ZrRhPdAu (space group Pmmm, orthorhombic), neutral Pd vacancy, periodic cell with 32 atoms by r²SCAN+SOC (remark: doubtful: the average over energy may be far from the value at the Fermi level itself, and can even change the other way) → density of states within about 0.4 eV of the Fermi energy 0.359 states/eV per atom
HfSTe (space group P-3m1), Bi substituting for Te, 1 in 8 by optB88-vdW → density of states within about 0.4 eV of the Fermi energy 0.316 states/eV per atom
TiPdGe (space group P-62m, hexagonal), substitutional Sb impurity at the Pd site, 16.7% Sb doping by HSE06 → density of states within about 0.4 eV of the Fermi energy 0.468 states/eV per atom
HfZr2 (space group P-62m) by GGA-PBEsol → density of states within about 0.4 eV of the Fermi energy 1.095 states/eV per atom
SrMnP (space group P4/nmm, tetragonal) by r²SCAN+rVV10 → density of states within about 0.4 eV of the Fermi energy 0.511 states/eV per atom, spin polarisation of the electronic states near the Fermi level -32.97 %, largest local spin magnetic moment μ_spin 2.134 μ_B
OsTlOCl4, As substituting for O in a sheet, 1 in 4 by r²SCAN → density of states within about 0.4 eV of the Fermi energy 0.447 states/eV per atom
ordered Hf0.25Zr0.75IrSn (space group Pm, monoclinic) by MS-PBEl → density of states within about 0.4 eV of the Fermi energy 0.482 states/eV per atom
BaPd2P (space group I41/amd, tetragonal), substitutional Au impurity at the Pd site, 1-in-16 replacement by r²SCAN → density of states within about 0.4 eV of the Fermi energy 0.304 states/eV per atom